Task: estimate the RPBE//rev-vdW-DF2 result for atomic O adsorbed on Si-terminated tetragonal MoSi2(112) precovered with 12.1 O per nm² (surface cell area 1.24 nm²) (remark: the same calculation in rev-vdW-DF2 missed its lab check on clean surfaces; the surface itself rearranges; the layer rearranges into a higher form than its reference, and a lower one may exist; the layer has a lower arrangement that the search missed; may include a further rebuilding of the surface).
Answer: formation energy (reference species: H₂O(g), H₂(g)) -0.31 eV and adsorption energy penalty vs. the clean surface (positive = weaker binding) 0.15 eV

Q: What does ωB97X-D3(BJ) give for gaseous FeCp(SiH3)(CO)⁻ (doublet, anion of: carbonyl(cyclopentadienyl)(silyl)iron)?
A: The zero-point energy E_ZP is 3.178 eV.

Task: estimate the PBE0-D3(BJ)//ωB97X-D3(BJ) result for the gas-phase dissociative ionization e⁻ + CHF2CN → CF2CN⁺ + H + 2 e⁻ (parent molecule: difluoroacetonitrile).
Answer: thermochemical threshold E_th(0 K) 13.43 eV

Task: estimate the DFT-PBEsol result for Pca2₁ Hf₀.₅Zr₀.₅O₂ with 6.25% Er on cation sites, compensated by vacancies on 1.56% of O sites ((111) film, in-plane biaxial strain 0%, a single quasi-random Hf₁₅Zr₁₅Er₂O₆₃ configuration) (remark: not checked against measurements).
Answer: mean static relative permittivity at constant strain 24.1, film k value (static, out-of-plane, fixed strain) 23.8, average high-frequency dielectric constant ε_∞ 5.25, ε_11^S (static, a = long axis) 21.0, strain-clamped static dielectric constant ε_bb 26.0 and static relative permittivity ε_r along the polar c-axis at constant strain 25.4